HfRhPtZn (space group I-4m2), neutral Pt vacancy, 32-atom cell; PBEsol; density of states within about 0.4 eV of the Fermi level: 0.354 states/eV per atom
ZrMoTiSe3Te3 (space group #8); LDA; density of states within about 0.4 eV of the Fermi level: 0.631 states/eV per atom
Nb8RhCo2Sb4 (space group #121), neutral V_Co, 30-atom cell; HSE06; density of states within about 0.4 eV of the Fermi level: 0.527 states/eV per atom
Hf2V3Rh (space group #166), Y_Hf, 1 in 8; r2SCAN (remark: doubtful: the average over energy may be far from the value at the Fermi level itself, and can even change the other way); density of states within about 0.4 eV of the Fermi level: 0.910 states/eV per atom
Y3Ru2Al9 (space group Immm), Ga substituting for Al (8-fold site), 1 in 18; HSE06; density of states within about 0.4 eV of the Fermi level: 0.309 states/eV per atom
U2Co2Sn (space group #127); PBEsol; density of states within about 0.4 eV of the Fermi level: 2.039 states/eV per atom; spin polarisation near the Fermi level: 36.52 %; largest spin moment on one atom: 0.652 μB
TiNb2Si2 (space group #127); r2SCAN+SOC; density of states within about 0.4 eV of the Fermi level: 0.331 states/eV per atom
Rh7Al (space group #225); PBEsol; density of states within about 0.4 eV of the Fermi level: 0.987 states/eV per atom
Ca2Pt3InAl4 (space group #115); rev-vdW-DF2; density of states within about 0.4 eV of the Fermi level: 0.464 states/eV per atom
Rh3Ga5 (space group P-1), Ge substituting for Ga (site 3 of 5), 1 in 20; HSE06; density of states within about 0.4 eV of the Fermi level: 0.233 states/eV per atom
Pd5AuIn2 (space group #139); r2SCAN (remark: doubtful); density of states within about 0.4 eV of the Fermi level: 0.462 states/eV per atom
HfZrTi2Te6 (space group #6); r2SCAN; density of states within about 0.4 eV of the Fermi level: 0.620 states/eV per atom; energy of mixing from ZrTiTe3 and HfTiTe3 in the P21/m structure: -0.116 meV/atom
Ba2Ag3ZnAl4 (space group #115); HSE06; density of states within about 0.4 eV of the Fermi level: 0.529 states/eV per atom
NaCd4As3 (space group #166); r2SCAN; density of states within about 0.4 eV of the Fermi level: 0.056 states/eV per atom
Hf4Ti3N7 (space group #160), C_N (site 5 of 7), 14.3% C; r2SCAN+SOC; density of states within about 0.4 eV of the Fermi level: 0.323 states/eV per atom
Ti6Cr2C3N5 (space group P1), F substituting for N (site 4 of 5), 1 in 10; r2SCAN (remark: doubtful: the cell isn't fully relaxed); density of states within about 0.4 eV of the Fermi level: 0.304 states/eV per atom; spin polarisation near the Fermi level: -11.82 %; net spin moment of the cell: 8.979 μB; largest spin moment on one atom: 2.424 μB
YNi3Si3 (space group I4/mmm), neutral Si vacancy (4-fold site), 28-atom cell; r2SCAN; density of states within about 0.4 eV of the Fermi level: 0.447 states/eV per atom
Sc7Si2Te2 (space group #44), In_Si, 1 in 6; r2SCAN+D3(BJ)-ATM+SOC; density of states within about 0.4 eV of the Fermi level: 0.904 states/eV per atom
Zr3SSe3Te2 (space group P3m1), Sc substituting for Zr (site 3 of 3), 1 in 12; optB88-vdW; density of states within about 0.4 eV of the Fermi level: 0.213 states/eV per atom
Ca2RuIr3Si4 (space group #115), Sr_Ca, 1 in 8; BEEF-vdW; density of states within about 0.4 eV of the Fermi level: 0.457 states/eV per atom
enargite-type Cu3SbS4, Bi_S (site 3 of 3), 1 in 16; HISS; density of states within about 0.4 eV of the Fermi level: 0.248 states/eV per atom
SrRh2P2 (space group #139), As_P, 1 in 10; optB86b-vdW; density of states within about 0.4 eV of the Fermi level: 0.659 states/eV per atom
Pt3Ag2 (space group #1), neutral V_Ag (site 2 of 4), 30-atom cell; r2SCAN; density of states within about 0.4 eV of the Fermi level: 0.817 states/eV per atom
WTiSi3C5 (space group #156), neutral V_C (next to 3 Si and 1 W), 40-atom cell; r2SCAN; density of states within about 0.4 eV of the Fermi level: 0.259 states/eV per atom
La6Ir2CoAu (space group R3), Mn substituting for Ir (next to 1 Co and 6 La), 1 in 6; HSE06; density of states within about 0.4 eV of the Fermi level: 0.708 states/eV per atom; spin polarisation near the Fermi level: -7.56 %; net spin moment of the cell: 2.894 μB; largest spin moment on one atom: 4.252 μB
CaLaPtSi (space group Pm); r2SCAN; density of states within about 0.4 eV of the Fermi level: 0.652 states/eV per atom; shear modulus (Hill average): 23.10 GPa; Young's modulus (Hill average): 62.25 GPa; highest zone-centre vibration of the computed cell: 315.4 cm⁻¹; energy of mixing from Ca2PtSi and La2PtSi in the P21/m structure: 1.491 meV/atom; Poisson's ratio (Hill average): 0.348
Nb2CrFe2Ru (space group #12); PBEsol; density of states within about 0.4 eV of the Fermi level: 1.232 states/eV per atom; spin polarisation near the Fermi level: -8.22 %; largest spin moment on one atom: 0.703 μB; energy of mixing from Nb2CrFe3 and Nb2CrRu3 in the R-3m structure: -0.293 meV/atom
Zr6AlC4 (space group #11); PBEsol; density of states within about 0.4 eV of the Fermi level: 0.363 states/eV per atom
PdW15 (space group #65), middle pair; PBEsol; density of states within about 0.4 eV of the Fermi level: 0.579 states/eV per atom
Ce3TiSb5 (space group #193), Bi_Sb (8-fold site), 1 in 20; r2SCAN; density of states within about 0.4 eV of the Fermi level: 0.768 states/eV per atom; spin polarisation near the Fermi level: 57.79 %; net spin moment of the cell: 11.02 μB; largest spin moment on one atom: 0.881 μB
Mg4Y5Ag (space group #123), La_Y (site 3 of 3), 1 in 20; optB88-vdW; density of states within about 0.4 eV of the Fermi level: 1.044 states/eV per atom
VMnIr2 (space group #123), Ru_Ir, 1 in 16; r2SCAN+rVV10 (remark: doubtful); density of states within about 0.4 eV of the Fermi level: 0.832 states/eV per atom; spin polarisation near the Fermi level: -38.26 %; net spin moment of the cell: 15.71 μB; largest spin moment on one atom: 3.228 μB